First-principles data

Sr2RhCdN (P4/mmm)
functional: DFT (LDA)
density of states within about 0.2 eV of the Fermi energy: 0.403 states/eV per atom